Calculated properties

Q: What does HSE06 give for Y4Hf2ZrO12 [P1] (remark: doubtful: it includes the strain energy of another functional's geometry)?
A: The ΔE_mix vs. P-1 Y4Zr3O12 and P-1 Y4Hf3O12 is -0.148 meV atom⁻¹.